DFT results

r2SCAN+U predicts that the (112̄0) facet of Na₂CrO₄ (space group R3̄) (alternative slab cut, spin polarization off) has a surface energy of 0.38 J/m².
r2SCAN+D4 predicts that the (1 0 0) facet of Si₄ON₄H₂ (space group Cmc2₁) has a surface energy of 0.11 J/m².